crystal & symmetry & theory & result \\
\hline
SiB6 & R-3m & r²SCAN & unscreened plasma energy of the conduction electrons 3.12 eV; smallest principal Drude plasma energy ħω_p 1.34 eV; solar-weighted absorptance of an optically thick sample 63 %; VLT (10 nm film) 64 %; hyperbolic bandwidth 0.30 eV; average imaginary part of the interband relative permittivity (800–2500 nm) 11 \\
C$_{22}$H$_{24}$CuN$_6$O$_{10}$ & P$\bar{1}$, no. 2 & r2SCAN+rVV10 & bulk modulus 19 GPa \\
FeRuIrGa & F$\bar{4}$3m, no. 216 & r²SCAN & occupation n_3d per Fe atom 6.4; E$_F$-referenced center of mass of the occupied Fe 3d partial DOS -3.62 eV; occupation n_4d per Ru atom 7.5; E$_F$-referenced center of mass of the occupied Ru 4d partial DOS -2.29 eV; occupation n_5d per Ir atom 8.1; E$_F$-referenced center of mass of the occupied Ir 5d partial DOS -3.07 eV \\
Fe$_6$Pd$_5$Au & Immm, no. 71 & r²SCAN & D(E$_F$) 0.58 per eV per atom \\
Sr$_4$BiO(PO$_4$)$_3$ & P2$_1$/m, no. 11 & r²SCAN & energy above the convex hull 7 meV atom⁻¹; energy of cohesion 5.60 eV/atom; volumetric mass density 4.79 g/cm3; ΔE$_f$ with SOC -2.889 eV/atom \\
AgPbPuSe3 & P21/m & r2SCAN+rVV10 & saturation magnetic polarisation J$_s$ 0.37 T \\
Pd$_6$BiSb$_2$ & P$\bar{6}$2m, no. 189 & r²SCAN & formation energy -0.32 eV/atom \\
TiSiS & P4/nmm, no. 129 & r²SCAN & ε$_1$ at 633 nm 11; optical dielectric constant (imaginary part, 633 nm) 21 \\